{"formula": "NbTi₇N₈", "sg": "C2/m", "case": "+2% [100] uniaxial strain, lateral dimensions fixed", "xc": "PBEsol", "average nearest-neighbor distance [Å]": 2.115, "shortest bond length from N to its first coordination sphere [Å]": 2.096, "maximum first-shell bond length around nitrogen [Å]": 2.178}
{"formula": "CrB-type vanadium monoboride", "sg": "Cmcm", "case": "biaxially strained by +1.5% in the (001) plane, cell otherwise fixed", "xc": "PBE", "average nearest-neighbor distance [Å]": 2.023, "shortest bond length from V to its first coordination sphere [Å]": 2.252, "maximum first-shell bond length around vanadium [Å]": 2.375}
{"formula": "MoO2", "sg": "Fd-3m", "case": "on the lattice of MnO2", "xc": "r2SCAN", "average nearest-neighbor distance [Å]": 2.032, "avg. NN distance at the Mo site (6 neighbors) [Å]": 2.032}
{"formula": "InTe (indium monotelluride)", "case": "free-standing 2D crystal", "xc": "PBEsol", "average nearest-neighbor distance [Å]": 2.810, "geometric thickness (center to center of the outermost atoms) [Å]": 3.727, "unit-cell parameter a [Å]": 4.288, "lattice parameter b [Å]": 11.30, "avg. NN distance at the Te site (3 neighbors) [Å]": 2.862}
{"formula": "AgLiF₄", "sg": "P2₁/c", "case": "+4.5% [100] uniaxial strain, lateral dimensions fixed", "xc": "PBEsol", "average nearest-neighbor distance [Å]": 1.915, "shortest bond length from Ag to its first coordination sphere [Å]": 1.914, "maximum first-shell bond length around silver [Å]": 1.930}
{"formula": "NiPtFe", "sg": "Imm2", "case": "in the unit cell of FeCoNi", "xc": "PBEsol", "average nearest-neighbor distance [Å]": 2.442, "avg. NN distance at the Pt site (12 neighbors) [Å]": 2.476}
{"formula": "Ti₂ZrBa₃O₉", "sg": "Pmm2", "case": "+2.25% shear deformation between [100] and [010]", "xc": "r2SCAN", "remark": "doubtful: the cell may not be fully relaxed", "average nearest-neighbor distance [Å]": 2.122, "shortest bond length from O to its first coordination sphere [Å]": 1.830, "maximum first-shell bond length around oxygen [Å]": 2.139}
{"formula": "CuAu₂Co", "sg": "C2/m", "case": "+4.5% shear deformation between [100] and [010]", "xc": "PBEsol", "average nearest-neighbor distance [Å]": 2.633, "shortest bond length from Cu to its first coordination sphere [Å]": 2.648, "maximum first-shell bond length around copper [Å]": 2.833}
{"formula": "TiTe2", "case": "sheet", "xc": "PBEsol", "average nearest-neighbor distance [Å]": 2.765, "geometric thickness (center to center of the outermost atoms) [Å]": 3.581, "unit-cell parameter a [Å]": 3.650, "avg. NN distance at the Te site (3 neighbors) [Å]": 2.765}
{"formula": "SnTiBa₂O₆", "sg": "Fm3̄m", "case": "biaxially strained by +1.6% in the (001) plane, cell otherwise fixed", "xc": "PBEsol", "average nearest-neighbor distance [Å]": 2.177, "shortest bond length from Ti to its first coordination sphere [Å]": 1.969, "maximum first-shell bond length around titanium [Å]": 2.003}
{"formula": "Ru₂LaRbO₆", "sg": "P4/mmm", "case": "in the unit cell of KLaRu₂O₆", "xc": "PBE", "average nearest-neighbor distance [Å]": 2.116, "avg. NN distance at the Rb site (12 neighbors) [Å]": 2.911}
{"formula": "4H-silver", "case": "+3% shear deformation between [0001] and [112̄0]", "xc": "r2SCAN", "average nearest-neighbor distance [Å]": 2.871, "shortest bond length from Ag to its first coordination sphere [Å]": 2.871, "maximum first-shell bond length around silver [Å]": 2.942}
{"formula": "HfSeTe", "sg": "P6̄m2", "case": "biaxially strained by -1.5% in the (0001) plane, cell otherwise fixed", "xc": "rev-vdW-DF2", "average nearest-neighbor distance [Å]": 2.786, "shortest bond length from Hf to its first coordination sphere [Å]": 2.704, "maximum first-shell bond length around hafnium [Å]": 2.868}
{"formula": "Bi₃SbTe₆", "case": "free-standing 2D crystal, biaxial in-plane strain ε = +0.5%", "xc": "PBEsol", "average nearest-neighbor distance [Å]": 3.047, "geometric thickness (center to center of the outermost atoms) [Å]": 7.449, "shortest bond length from Sb to its first coordination sphere [Å]": 2.955, "maximum first-shell bond length around antimony [Å]": 3.193}
{"formula": "Cs₂TeBrF₆", "sg": "Fm3̄m", "case": "in the unit cell of Cs₂SeBrF₆", "xc": "r2SCAN", "average nearest-neighbor distance [Å]": 2.369, "avg. NN distance at the Te site (6 neighbors) [Å]": 2.001}
{"formula": "GaInSeTe₂", "case": "free-standing 2D crystal", "xc": "PBE", "remark": "doubtful: the cell's symmetry or starting geometry may have kept it from a lower structure", "average nearest-neighbor distance [Å]": 2.702, "geometric thickness (center to center of the outermost atoms) [Å]": 7.008, "unit-cell parameter a [Å]": 3.997, "lattice parameter b [Å]": 7.397, "avg. NN distance at the Ga site (6 neighbors) [Å]": 2.996}